BaPaO3 (Pm-3m) / r2SCAN / shear modulus 56 GPa / Young's modulus 145 GPa